First-principles data

[GGA-PBEsol] Ni3Fe, (111) film, about 8 Å thick, with Pt for the outermost Ni (remark: doubtful): WF = 5.47 eV
[GGA-PBEsol] (112̄0) rhombohedral CoNiSi₄ surface (R3̄m, rhombohedral), film thickness 7.6 Å (remark: doubtful): DOS near EF (about ±0.2 eV) = 0.398 states/eV per atom
[GGA-PBEsol] B3 ZnO, chlorine substituting for oxygen, 12.5% Cl doping: calculated largest gap near EF = 0.531 eV, calculated E_LUMO − E_HOMO = 0.000 eV [experiment: undoped ZnO (zinc blende, F-43m): band gap 3.27 eV]
[GGA-PBEsol] orthorhombic Mo₃ReS₈ (Pmm2, orthorhombic), bismuth substituting for molybdenum (site 1 of 3), 1 of 6 replaced (remark: doubtful: it includes the strain energy of another functional's geometry): ΔE_sub = 6.19 eV